Computed values

AlCo4LiO8 in No. 216 (temperature: 300) was studied in r2SCAN+U, where its lattice thermal conductivity in its best direction at 300 K by the Boltzmann equation in r2SCAN+U equals 76.32 W/(m K), its mean lattice thermal conductivity with one isotope of each element at 300 K by the Boltzmann equation in r2SCAN+U equals 77.07 W/(m K), its share of the heat-carrying phonons' scattering that is by four-phonon collisions at 300 K by the Boltzmann equation in r2SCAN+U equals 1.4 %, its free path beyond which half of the heat is carried at 300 K by the Boltzmann equation in r2SCAN+U equals 278.6 nm, its lattice thermal conductivity along a at 300 K by the Boltzmann equation in r2SCAN+U equals 76.32 W/(m K) and its lattice thermal conductivity along b at 300 K by the Boltzmann equation in r2SCAN+U equals 76.32 W/(m K).

Hf3CaS6 in No. 12 was studied in r2SCAN+rVV10, where its volume equals 22.1 Å³/atom.

TiAl3 in I4/mmm was studied in r²SCAN, where its magnetic moment equals 0.00 μB/atom.

Within HSE, SnAl2HgP4 in No. 82 is found to have a volume of 22.6 Å³/atom.

Within HSE, Ba4ZnGa12Ge4P6 in I-43m is found to have a calculated least direct gap of 1.35 eV.

Within r2SCAN+rVV10, CaMg(O2)2 in P21/c is found to have a magnetic moment of 0.00 μB/atom.

Within HSE, TaAcO4 in No. 14 is found to have a calculated least direct gap of 5.05 eV.

Within GGA-PBEsol, a (30-32) slab of BeHf3B5 in No. 189 is found to have a work function of 4.01 eV.